Computed values

* TaPtTe5 [Cmcm], r2SCAN-optimized geometry with lattice parameters a < b < c: HSE06 + Boltzmann transport with a constant mean free path (remark: the same calculation in r2SCAN missed its lab check; without dispersion, so weakly bound layers or chains may lie too far apart; so anisotropic that a polycrystal's value can lie far from the mean; numerically unsure, as it hardly conducts in one direction) n_H(295 K) from the magnitude of the mean Hall coefficient 0.245 ×10²² cm⁻³